Calculated properties

rhombohedral B₆S (R3̄m) / hybrid DFT (HSE06) / computed least direct gap: 2.97 eV